First-principles data

Q: What does HSE06 hybrid DFT give for ordered Mg$_{0.2}$Cd$_{0.8}$Te (I-4m2)?
A: The calculated direct gap E$_{g}$,dir is 1.818 eV.

Task: estimate the HISS result for Zn$_{4}$YMg (Immm).
Answer: electronic DOS in a window of about ±0.2 eV centered on the Fermi energy 0.325 states/eV per atom